Computed values

* Ag2Ca3Zn (space group P4/mmm), (110)-oriented surface, film 7.7 angstroms in thickness: PBEsol computed band gap 0.00 eV
* Ca3YZr2N6 (space group C2/m), (010) surface, 5.0 Å film: r2SCAN+D3(BJ) computed band gap 0.00 eV
* Ag2CoSc3 (space group Cmmm), (010)-oriented surface, film 20.5 angstroms in thickness: HSE12s computed band gap 0.00 eV
* Al2CoHf, (001)-oriented film, approximately 13 Å thick, indexed in the ordered unit cell, with In on the outermost Al sites: HSE06 computed band gap 0.00 eV
* Al12V (space group Im-3), (001)-oriented surface, film 7.5 angstroms in thickness: LDA computed band gap 0.00 eV
* Al4InP2Sb3 (space group Cm): HSE06 computed band gap 1.31 eV
* Pt4RhV5 (space group P4/mmm), (110)-oriented surface, film 7.6 angstroms in thickness: HSE12s computed band gap 0.00 eV
* Fe2CoNi4 (space group R3m): r2SCAN computed band gap 0.00 eV
* AsF5ORb2 (space group I4mm), (100)-oriented surface, film 11.8 angstroms in thickness: r2SCAN+D3(BJ) computed band gap 4.09 eV
* Pu (space group Fddd): MS-B86bl computed band gap 0.00 eV; vs measured: band gap 0 eV (γ, orthorhombic, metallic, no gap)
* F4Tl2Zn (space group I4/mmm), (001)-oriented surface, film 20.7 angstroms in thickness: PBEsol computed band gap 3.56 eV
* L12 AuCu3 (space group Pm-3m), (311)-oriented surface, film 5.6 angstroms in thickness: vdW-DF3-opt2 computed band gap 0.00 eV; vs measured: bulk AuCu3 (Pm-3m): band gap 0 eV (a metal, no gap)
* Al3Fe2Mn (space group P4/mmm): HSE06 computed band gap 0.00 eV
* Pb2Cd2S3Te (space group Cm), (010) surface, 6.1 Å film: HSEsol+SOC (remark: doubtful: the cells may differ in a second way, such as a distortion that only some of them made, so their differences needn't come from the stated change) computed band gap 2.13 eV
* Rh2Ti (space group Pnma), (010)-oriented surface, film 8.2 angstroms in thickness: r2SCAN+SOC computed band gap 0.00 eV
* HfO2 (space group C2/m), (100)-oriented surface, film 5.2 angstroms in thickness: LDA computed band gap 4.02 eV; vs measured: bulk HfO2 (monoclinic, P21/c): band gap 5.7 eV
* Ga2S2Te (space group Cc), (010)-oriented surface, film 13.9 angstroms in thickness: HSEsol computed band gap 1.75 eV
* half-Heusler GeNiTi (space group F-43m), (110)-oriented surface, film 11.9 angstroms in thickness: OFR2 computed band gap 0.24 eV
* AuLa2Rh2 (space group Cmmm), (110)-oriented surface, film 11.4 angstroms in thickness: HSE06 computed band gap 0.00 eV
* Cu4Ge2Mn3 (space group P-62m): PBEsol computed band gap 0.00 eV
* IrRh3 (space group Pmmm), (110) surface, 10.9 Å film: HSE06 computed band gap 0.00 eV
* Mo3Ta4 (space group R3m): HSE06 computed band gap 0.00 eV
* Ge2Ta (space group P6_222): r2SCAN computed band gap 0.00 eV; vs measured: band gap 0 eV (C40, a metal, no gap)
* FeNiTe (space group P-3m1), sheet, 1 layer: HSE06+D3(BJ) computed band gap 0.00 eV
* Ba3Sn2 (space group P4_32_12): HSEsol computed band gap 0.78 eV
* Cd2MgSe3 (space group P-3m1), (10-10)-oriented surface, film 10.3 angstroms in thickness: HSEsol computed band gap 1.07 eV
* β-BiFeO3 (space group Pnma): r2SCAN (remark: not the ground state) computed band gap 0.31 eV
* Rh2O3(II)-type Ga2O3, (100)-oriented surface, film 11.0 angstroms in thickness: PBEsol computed band gap 2.26 eV; vs measured: bulk Ga2O3 (β, C2/m): optical gap 4.7 eV (single crystal, (100) face, UV transmission)
* Ba2Cu2O3 (space group C2/m), (100)-oriented surface, film 19.4 angstroms in thickness: SG4 computed band gap 1.71 eV
* CuGeSc (space group P-62m), (10-10)-oriented surface, film 16.7 angstroms in thickness: r2SCAN+SOC computed band gap 0.00 eV
* Sc5Si2Te2, (001)-oriented film, approximately 11 Å thick, indexed in the ordered unit cell, with Y on the outermost Sc sites: HISS computed band gap 0.00 eV
* Br2Yb (space group Pbca), (010)-oriented surface, film 13.5 angstroms in thickness: HLE17 (remark: doubtful: the pseudopotential, basis or grid may have caused an error; 4f levels left out) computed band gap 4.51 eV